At the r²SCAN level, Be on Ti's site in amorphous TiB2 (mean over sites) (remark: a learned potential made the glass) shows a magnetic moment on Be of 0 μ_B and a nearest-neighbor distance of Be of 2.00 angstrom.
At the r²SCAN level, Be on W's site in amorphous Ta40W35Si25 (mean over sites) (remark: a learned potential made the glass) shows a magnetic moment on Be of 0 μ_B and a nearest-neighbor distance of Be of 2.32 angstrom.
At the r²SCAN level, Be migration by the interstitial mechanism in NbSi2 (P6222) shows a Be magnetic moment at the saddle point of 0 μ_B, a relaxation volume at the saddle point of 10.8 Å3, a d_min(Be-Si) at the TS of 2.04 angstrom and a d_min(Be-Nb) at the TS of 2.38 angstrom.